Calculated properties

Y3Sc2 (C2/c) by PET-MAD-S 1.6 (machine-learned potential) => bulk elastic modulus 41 GPa
ordered CdSe0.75Te0.25(11-20) surface (R3m), 6.6 Å film by DFT-r2SCAN => γ_surf 0.3 J/m²
Cs2SnCl4I2 (I4/mmm) by rSCAN (remark: doubtful: it includes the strain energy of another functional's geometry) => formation energy from the elements -1.6 eV/atom
Ag3Te (C2/m), neutral Te vacancy, 32-atom cell by DFT-r2SCAN => density of states N(E) averaged over approximately E_F ± 0.4 eV 0.189 states/eV per atom
NbCrN (P4/nmm), In substituting for Cr, 1 in 8 by vdW-DF2 => density of states N(E) averaged over approximately E_F ± 0.4 eV 0.472 states/eV per atom
HfNbZn2 (P4/mmm), Sc substituting for Hf, 1 in 8 by DFT-PBEsol => density of states N(E) averaged over approximately E_F ± 0.4 eV 0.661 states/eV per atom
FeIr5(010) surface (Cm), 6.8 Å film by DFT-PBEsol => γ_surf 3.3 J/m²
Cd2HgS3 (P3m1), neutral Cd vacancy (site 2 of 2), 24-atom cell by DFT (LDA) (remark: doubtful: the moment doesn't fit the electron count, so bands are partly filled on this k-mesh) => net magnetic moment of the simulation cell (spin only) 0.989 μ_B, largest single-site spin moment (m_max) 0.127 μ_B
HfCu2In(110) surface (Fm-3m), 8.9 Å film by DFT (LDA) => electron work function 4.8 eV
thortveitite-type indium germanate by HSE12 => computed widest DOS gap near the Fermi level E_F 4.396 eV, computed energy separation between the highest filled and lowest empty states 4.396 eV [measured: band gap 4.43 eV]
ZrTaC2(100) surface (P4/nmm), 8.0 Å film by DFT-HSE06 => electron work function 3.4 eV
RuAl12(001) surface (Im-3), 7.5 Å film by r²SCAN+rVV10 => electron work function 4.0 eV
ordered NbAs0.5P0.5(010) surface (Imm2), 5.1 Å film by DFT-r2SCAN => density of states N(E) averaged over approximately E_F ± 0.2 eV 0.822 states/eV per atom
ScPt7 (Fm-3m), neutral antisite Sc on the Pt sublattice (next to 12 Pt), 32-atom cell, Sc-rich by DFT-PBEsol => energy of formation -4.5 eV
Ga2Al5P4As3 (R3m), neutral Al vacancy (site 1 of 5), 42-atom cell by DFT-r2SCAN (remark: doubtful: the moment doesn't fit the electron count, so bands are partly filled on this k-mesh) => net magnetic moment of the simulation cell (spin only) 2.872 μ_B, largest single-site spin moment (m_max) 0.407 μ_B
CaRh2Ge2 (I4/mmm), neutral native Ge interstitial, 25-atom cell by DFT-PBEsol => density of states N(E) averaged over approximately E_F ± 0.4 eV 0.421 states/eV per atom